{"formula": "La2Au2Zn15", "sg": "No. 166", "xc": "r2SCAN meta-GGA", "reflectance (450 nm) [%]": 65, "reflectance (550 nm) [%]": 66, "reflectance (633 nm) [%]": 64, "reflectance (650 nm) [%]": 64}
{"formula": "SrPt2Au4", "sg": "No. 139", "xc": "r2SCAN meta-GGA", "reflectance (450 nm) [%]": 48, "reflectance (550 nm) [%]": 52, "reflectance (633 nm) [%]": 59, "reflectance (650 nm) [%]": 59}
{"formula": "Sr3Pt7Si2", "sg": "No. 166", "xc": "r2SCAN meta-GGA", "reflectance (450 nm) [%]": 50, "reflectance (550 nm) [%]": 54, "reflectance (633 nm) [%]": 61, "reflectance (650 nm) [%]": 64}
{"formula": "Zr6In2Al", "sg": "No. 189", "xc": "r2SCAN meta-GGA", "reflectance (450 nm) [%]": 45, "reflectance (550 nm) [%]": 41, "reflectance (633 nm) [%]": 55, "reflectance (650 nm) [%]": 55}